TaGa3 (I4/mmm) (crystal structure from r2SCAN) was studied in GGA-PBEsol, where its product ρλ of resistivity and mean free path (constant mean free path, along a) equals 38.0 ×10⁻¹⁶ Ω m², its product ρλ of resistivity and mean free path (constant mean free path, along c) equals 30.1 ×10⁻¹⁶ Ω m² and its product ρλ of resistivity and mean free path (constant mean free path, from the conductivity's mean over directions) equals 34.9 ×10⁻¹⁶ Ω m².
Within HSE, cubic antiperovskite La3AlN (crystal structure from r2SCAN) (remark: without dispersion, so weakly bound layers or chains may lie too far apart) is found to have a product ρλ of resistivity and mean free path (constant mean free path) of 24.8 ×10⁻¹⁶ Ω m².
Within GGA-PBEsol, YB6 (Pm-3m) (crystal structure from r2SCAN) is found to have a product ρλ of resistivity and mean free path (constant mean free path) of 15.6 ×10⁻¹⁶ Ω m².
Os2B3 (P63/mmc) (crystal structure from r2SCAN) was studied in LAK, where its product ρλ of resistivity and mean free path (constant mean free path, along a) equals 13.7 ×10⁻¹⁶ Ω m², its product ρλ of resistivity and mean free path (constant mean free path, along c) equals 24.1 ×10⁻¹⁶ Ω m² and its product ρλ of resistivity and mean free path (constant mean free path, from the conductivity's mean over directions) equals 16.0 ×10⁻¹⁶ Ω m².
parkerite-type Rh3Bi2S2 (structure relaxed with r2SCAN, axes chosen so that a > b > c) was studied in r2SCAN + SOC, where its product ρλ of resistivity and mean free path (constant mean free path, from the conductivity's mean over directions) equals 37.3 ×10⁻¹⁶ Ω m².
Within r2SCAN + SOC, MoAs2 (C2/m) (r2SCAN-relaxed structure, b < c < a) is found to have a product ρλ of resistivity and mean free path (constant mean free path, from the conductivity's mean over directions) of 27.3 ×10⁻¹⁶ Ω m².
AlB2 (P6/mmm) (crystal structure from r2SCAN) was studied in GGA-PBEsol, where its product ρλ of resistivity and mean free path (constant mean free path, along a) equals 10.7 ×10⁻¹⁶ Ω m², its product ρλ of resistivity and mean free path (constant mean free path, along c) equals 6.68 ×10⁻¹⁶ Ω m² and its product ρλ of resistivity and mean free path (constant mean free path, from the conductivity's mean over directions) equals 8.93 ×10⁻¹⁶ Ω m².
Within GGA-PBEsol, Lu7Te (Cmcm) (r²SCAN geometry, a < b < c setting) (remark: a lower, magnetic state may exist) is found to have a product ρλ of resistivity and mean free path (constant mean free path, along a) of 13.7 ×10⁻¹⁶ Ω m², a product ρλ of resistivity and mean free path (constant mean free path, along b) of 57.0 ×10⁻¹⁶ Ω m², a product ρλ of resistivity and mean free path (constant mean free path, along c) of 55.6 ×10⁻¹⁶ Ω m² and a product ρλ of resistivity and mean free path (constant mean free path, from the conductivity's mean over directions) of 27.6 ×10⁻¹⁶ Ω m².